SrCu(OH)₄·H₂O (P2/c), (101̄) surface, outermost layer H, subsurface a half layer of O, H, H, SrO, H and 2 O, from the bulk band edges by HSE06 hybrid DFT => electron affinity 1.24 eV
Cu2Ti3O8 (C2/m), (111) surface, ending in O over CuTiO2, from the bulk band edges by r2SCAN meta-GGA => electron affinity 5.61 eV
LaCuW₂O₈ (P1̄), (100) surface, outermost layer O, subsurface O and LaO, from the bulk band edges by HSE06 hybrid DFT => electron affinity 2.88 eV
Sr2YTaO6 (I4/m), (001) surface, ending in O over 2 Sr, from the bulk band edges by HSE06 hybrid DFT => electron affinity -0.18 eV
potassium heptafluoroprotactinate(V) (C2/c), (001) surface, outermost layer a half layer of F, subsurface a half layer of F and F, from the bulk band edges by HSE06 hybrid DFT => electron affinity 4.30 eV
PrMoO₄Br (P1̄), (001) surface, outermost layer Br, subsurface O, from the bulk band edges by r2SCAN meta-GGA (remark: 4f levels left out) => electron affinity 5.24 eV
Cu₂CoB₂O₆ (P2₁/c), (101̄) surface, outermost layer O, subsurface 2 Cu and 2 O, from the bulk band edges by r2SCAN+U => electron affinity 4.59 eV
KHTeOF4 (P21), (001) surface, ending in F over TeF, from the bulk band edges by HSE06 hybrid DFT => electron affinity 1.57 eV
CuB₂S₄O₁₆ (P1̄), (1̄11) surface, outermost layer 2 O, subsurface B, from the bulk band edges by r2SCAN meta-GGA => electron affinity 6.49 eV
zirconium trisulfide (P2₁/m), (101) surface, outermost layer S, subsurface ZrS, S and S, from the bulk band edges by r2SCAN+rVV10 => electron affinity 4.56 eV
RbCrO3Cl (P21/c), (10-1) surface, ending in Cl over half a plane of O, Cr (out of CrO), Rb (out of RbO), O (out of RbO), O (out of CrO), Cl, half a plane of O and CrO, from the bulk band edges by r2SCAN meta-GGA => electron affinity 4.96 eV
Ba₂SrSnSe₄ (P2/m), (101̄) surface, outermost layer Se, subsurface BaSr, from the bulk band edges by r2SCAN+rVV10 => electron affinity 1.87 eV
Ba2ZnSi2O7 (C2/c), (001) surface, ending in O over Ba and SiO, from the bulk band edges by HSE06 hybrid DFT => electron affinity 1.19 eV
Al₂GeSe (I4̄2d), (001) surface, outermost layer a half layer of Al, subsurface GeSe, from the bulk band edges by r2SCAN meta-GGA => electron affinity 4.27 eV
Rb₂AgCl₃ (Pnma), (001) surface, outermost layer Rb, subsurface Cl, from the bulk band edges by r2SCAN+rVV10 => electron affinity 1.92 eV
Gd3CuO6 (P-1), (1-10) surface, ending in O over O and O, from the bulk band edges by HSE06 hybrid DFT => electron affinity 4.63 eV
BaF3 (Pmmn), (001) surface, ending in 2 F over Ba, from the bulk band edges by HSE06 hybrid DFT => electron affinity 6.01 eV
low-temperature monoclinic barium bismuthate (P2₁/c), (111) surface, outermost layer 2 O, subsurface 2 O and O, from the bulk band edges by HSE06 hybrid DFT => electron affinity 4.33 eV
germanium difluoride (P2₁2₁2₁), (010) surface, outermost layer a half layer of Ge, subsurface F, F, F, F, 2 Ge and F, from the bulk band edges by HSE06 hybrid DFT => electron affinity 1.84 eV
fergusonite lutetium niobate, (110) surface, outermost layer LuO, subsurface O, from the bulk band edges by HSE06 hybrid DFT => electron affinity 1.37 eV
Na5Al3F14 (P4/mnc), (101) surface, ending in F over F, F, Na, NaAl, Na, F, F, F, F, F and F, from the bulk band edges by r2SCAN meta-GGA => electron affinity 1.57 eV
Ca₂YGaTe₅ (Cmc2₁), (010) surface, outermost layer Te, subsurface Te, from the bulk band edges by HSE06 hybrid DFT => electron affinity 4.63 eV
Co2ScSnO6 (R3), (11-20) surface, ending in O over 2 O, from the bulk band edges by r2SCAN+U => electron affinity 4.19 eV
rubidium hexafluorohafnate (P3̄m1), (0001) surface, outermost layer Rb, subsurface 3 F, from the bulk band edges by r2SCAN meta-GGA => electron affinity 0.34 eV
MgCdSe₂ (R3m), (112̄0) surface, outermost layer MgCdSe₂, subsurface MgCdSe₂, from the bulk band edges by r2SCAN+rVV10 => electron affinity 4.29 eV
Ag₂HgSiTe₄ (I4̄2m), (112) surface, outermost layer 2 Te, subsurface Te, from the bulk band edges by r2SCAN+rVV10 => electron affinity 5.01 eV
iridium sesquisulfide (Pbcn), (010) surface, outermost layer S, subsurface 2 S, from the bulk band edges by r2SCAN meta-GGA => electron affinity 4.84 eV
CdSbS₂Br (C2/m), (100) surface, outermost layer Sb, subsurface S, from the bulk band edges by HSE06 hybrid DFT => electron affinity 3.58 eV
MgHgTe2 (R3m), (01-18) surface, ending in MgHgTe2 over MgHgTe2, from the bulk band edges by HSE06 hybrid DFT => electron affinity 4.69 eV
RhAsO4 (I41md), (101) surface, ending in As over O, from the bulk band edges by HSE06 hybrid DFT => electron affinity 4.01 eV
potassium acid oxalate (P2₁/c), (102̄) surface, outermost layer O, subsurface C, from the bulk band edges by HSE06 hybrid DFT => electron affinity 2.82 eV
Rb₂NaCoF₆ (Immm), (011) surface, outermost layer a half layer of Na, subsurface Rb, from the bulk band edges by r2SCAN+U => electron affinity 3.45 eV